monoclinic HfO2, tellurium-on-oxygen substitution (Te_O), charge -1, spin 1/2, on the O site with 3 Hf at a mean 2.08 Å, about C1 symmetry, nucleus: Te with 4 Hf at 2.58 to 2.91 Å and 4 O at 2.68 to 2.95 Å, part of the defect, 2.58 Å from the atom with the most spin by r2SCAN on HSE06 geometries (remark: the isotropic part lacks core polarization; in a test radical the isotropic part was over 25% off the all-electron value) => ¹²⁵Te isotropic hyperfine parameter a 64.2 MHz, anisotropic ¹²⁵Te hyperfine constant b (A∥ = a + 2b) 4.31 MHz
GaAs, vacancy-tellurium pair (Vac_Ga–Te_As), charge 0, spin 1, about C3v symmetry, nucleus: Te with 3 Ga at 2.64 Å, part of the defect, 3.68 Å from the atom with the most spin by DFT-HSE06 (remark: the ground state is unsure; probably depends on the cell's size; rough, as it's sensitive to the k-mesh; the isotropic part lacks core polarization; in a test radical the isotropic part was over 25% off the all-electron value) => ¹²⁵Te isotropic hyperfine parameter a 42.3 MHz, anisotropic ¹²⁵Te hyperfine constant b (A∥ = a + 2b) 2.99 MHz